DFT results

Formula  System  Theory  Effective coordination number (ECN) of S  Mean bond distance of S to its bonded neighbours [Å]
antipolar orthorhombic (Pbca) Hf0.5Zr0.5O2 with S on 6.25% of the anion sites  no applied stress, one SQS realization with cell contents Hf16Zr16O60S4  r²SCAN+rVV10  3.6  2.514